Calculated properties

With VASP (PBEsol), we obtain for Cd-doped CuInS2 (10^19 cm⁻³) grown at 850 °C with an anion share of 1 and a Cu share of 1 a log₁₀ of the free-hole density nh in cm⁻³ of 20.62, a common logarithm of the compensating charge per cubic centimetre of 18.14, a log₁₀(solubility/cm⁻³) of 20.39 and a supersaturation (μ − μ_sat) of -0.327 eV.

With r2SCAN, we obtain for BaPdAl in P4/nmm an E_compound − E_competing phases of 29 meV/atom and a density of states at the Fermi level of 0.77 per eV per atom.

Calculations on Na2ThTe3 in C2/m, #12 with r²SCAN+rVV10 yield a mass density of 5.56 g/cm3, an E_compound − E_competing phases of -89 meV/atom and an E_coh of 4.04 eV/atom.

With HSE06, we obtain for BaGa2SiTe6 in C2/c, #15 a calculated smallest direct band-gap energy Eg,dir of 0.89 eV.